DFT results

Within r²SCAN, Ti₃TaIn₂C₂ (P3m1, trigonal) is found to have a DOS within ~0.2 eV of E_F of 0.364 states/eV per atom.
Nb₂In (I4/mmm, tetragonal) was studied in MS-PBEl, where its DOS within ~0.2 eV of E_F equals 0.788 states/eV per atom and its ⟨v_F⟩ equals 3.540 10⁵ m/s.
Ta₃Mo₂ (R3̄m, rhombohedral) was studied in OFR2, where its DOS within ~0.2 eV of E_F equals 0.737 states/eV per atom.
NbNi (P4/mmm, tetragonal) was studied in MS2, where its DOS within ~0.2 eV of E_F equals 0.886 states/eV per atom and its ⟨v_F⟩ equals 4.472 10⁵ m/s.
Within BEEF-vdW, Ti₃Nb₂Pd (P4/mmm, tetragonal) is found to have a DOS within ~0.2 eV of E_F of 1.357 states/eV per atom.
Mg₂Cu₆C (Fm3̄m, cubic) was studied in HSE12 (remark: doubtful), where its DOS within ~0.2 eV of E_F equals 0.270 states/eV per atom.
Within optB86b-vdW, Fe₂Pd (Fd3̄m, cubic) is found to have a DOS within ~0.2 eV of E_F of 0.768 states/eV per atom, a spin polarisation near the Fermi level of -12.66 % and a maximum site-projected spin moment of 2.264 Bohr magnetons.
Within HISS+SOC, PtIn₆ (P4/mmm, tetragonal) (remark: doubtful) is found to have a DOS within ~0.2 eV of E_F of 0.397 states/eV per atom.
Within BEEF-vdW, LaAg3Si (Cm) (on the lattice of LaAg3Ga) is found to have a DOS within ~0.2 eV of E_F of 0.466 states/eV per atom.
Within WC, Ta₃Co₂Cu (P3̄m1, trigonal) is found to have a DOS within ~0.2 eV of E_F of 0.798 states/eV per atom.
Within optPBE-vdW, Rb₂NaZnF₆ (Fm3̄m, cubic) (remark: doubtful: the average over energy may be far from the value at the Fermi level itself, and can even change the other way) is found to have a DOS within ~0.2 eV of E_F of 0.924 states/eV per atom.
Within LDA (VWN), Zr₆C₂B (P3̄1m, trigonal) (on the lattice of Zr6C2N) is found to have a DOS within ~0.2 eV of E_F of 0.826 states/eV per atom.
MoRh₂Zn (P4/mmm, tetragonal) was studied in vdW-DF2, where its DOS within ~0.2 eV of E_F equals 0.697 states/eV per atom, its ⟨v_F⟩ equals 4.977 10⁵ m/s, its G_VRH equals 77.64 GPa, its VRH-averaged elastic modulus E equals 200.7 GPa, its elastic stiffness constant C11 equals 307.5 GPa and its elastic stiffness constant C12 equals 80.86 GPa.
Within TM, ScAu2Sn (I4/mmm) is found to have a DOS within ~0.2 eV of E_F of 0.368 states/eV per atom and a ⟨v_F⟩ of 8.444 10⁵ m/s.
NiMoO₃ (R3̄, rhombohedral) (+2% biaxial strain in the (0001) plane, other dimensions held) was studied in r²SCAN, where its DOS within ~0.2 eV of E_F equals 0.366 states/eV per atom, its spin polarisation near the Fermi level equals 57.46 %, its maximum site-projected spin moment equals 1.517 Bohr magnetons, its E_strain equals 11.11 meV/atom and its ⟨σ_∥⟩ (tension positive) equals 8.166 GPa.
Within HSE, Sc2HfIr2 (P-3m1) (+1.5% uniaxial strain along [11-20]) is found to have a DOS within ~0.2 eV of E_F of 0.506 states/eV per atom, an E_strain of 1.848 meV/atom and a uniaxial stress (tension positive) of 1.931 GPa.
Within PBEsol+SOC, Rh₂NiAl (P4/mmm, tetragonal) is found to have a DOS within ~0.2 eV of E_F of 0.976 states/eV per atom.
Within GGA-PBEsol, Sc₂AsBi (P6₃/mmc, hexagonal) (at 1.5 GPa) is found to have a DOS within ~0.2 eV of E_F of 0.430 states/eV per atom.
Within MS0, Zr₂WNi (P4/mmm, tetragonal) is found to have a DOS within ~0.2 eV of E_F of 0.833 states/eV per atom and a ⟨v_F⟩ of 3.773 10⁵ m/s.
TiTa2W (P4/mmm) was studied in MS1, where its DOS within ~0.2 eV of E_F equals 1.346 states/eV per atom and its ⟨v_F⟩ equals 4.154 10⁵ m/s.
ordered Nb₀.₅Ta₀.₅S₁.₅Te₀.₅ (P3m1, trigonal) was studied in rVV10, where its DOS within ~0.2 eV of E_F equals 0.976 states/eV per atom, its G_VRH equals 18.29 GPa, its VRH-averaged elastic modulus E equals 48.83 GPa, its elastic stiffness constant C11 equals 145.4 GPa, its elastic stiffness constant C12 equals 49.73 GPa and its elastic stiffness constant C13 equals 13.23 GPa.
Within LDA, tetragonal SrCuO₂ (+2.4% uniaxial strain along [110]) is found to have a DOS within ~0.2 eV of E_F of 0.188 states/eV per atom and a ⟨v_F⟩ of 6.507 10⁵ m/s.
Within vdW-DF3-opt1, WPdPt (Cmcm) (+3.6% biaxial strain in the (100) plane, other dimensions held) is found to have a DOS within ~0.2 eV of E_F of 0.686 states/eV per atom.
Within HSE, MoPt (Pmma, orthorhombic) (-2.4% biaxial strain in the (010) plane, other dimensions held) is found to have a DOS within ~0.2 eV of E_F of 0.408 states/eV per atom, a ⟨v_F⟩ of 5.531 10⁵ m/s, an E_strain of 44.80 meV/atom and a ⟨σ_∥⟩ (tension positive) of -21.36 GPa.